DFT results

At the HSE06 level, PrNbO4 in C2/c (remark: 4f levels left out) shows a theoretical band-gap energy of 5.25 eV. At the r2SCAN+rVV10 level, ZnBe2Se3 in Fdd2 shows a theoretical band-gap energy of 3.04 eV. At the revTPSS level, orthorhombic WRh₅ in No. 65 shows a theoretical band-gap energy of 0.00 eV. According to r2SCANh, monoclinic Hf₇Sn(CN₂)₁₆ in No. 5 has a theoretical band-gap energy of 3.57 eV. At the HSE06 level, orthorhombic LaBiSe₃ in No. 62 shows a theoretical band-gap energy of 1.74 eV. At the HSE06 level, orthorhombic KBaPS₄ in No. 62 shows a theoretical band-gap energy of 3.45 eV. At the HSEsol level, Mg4TeSe3 in Pmn21 shows a theoretical band-gap energy of 3.38 eV. According to DD-r2SCANH with spin-orbit coupling, Cs2KZrOF5 in I4mm has a theoretical band-gap energy of 9.25 eV.